Li2PbGeS4 (space group I-42m), neutral Pb vacancy, 32-atom cell, from the pure elements
functional: PET-OMat-S (machine-learned potential)
formation energy E_f: 3.46 eV

Hf1 Nb2 Si4 Ti1 (space group #160), neutral vacant Hf site, 32-atom supercell, referenced to the pure elements
functional: LAK
remark: doubtful: it includes the strain energy of another functional's geometry
formation energy E_f: 3.33 eV

Mn1 Zn1 (space group #221), neutral antisite Zn on the Mn sublattice, Mn-rich limit, 32-atom supercell
functional: GGA-PBEsol
formation energy E_f: -0.20 eV

Ge1 N8 Si5 (space group #82), neutral vacant Si site (site 2 of 2), 28-atom supercell, referenced to the pure elements
functional: PBE+D3(BJ)
remark: doubtful: it includes the strain energy of another functional's geometry
formation energy E_f: 10.04 eV